DFT results

[rev-vdW-DF2] reaction Ru(hfac)2(CO)2* + O* → Ru(CF3C(O)CC(CF3)O)(hfac)(CO)2* + OH* on Ru(0001), hfac: hexafluoroacetylacetonate: d_TS(C-H), breaking bond = 1.57 angstrom, H···O distance in the TS geometry (bond making) = 1.14 angstrom, imaginary frequency of the transition state (magnitude, rigid slab) = 994 cm⁻¹, net Bader charge of the adsorbate at the transition state = -2.43 e, zero-point energy correction to the forward activation energy = -0.16 eV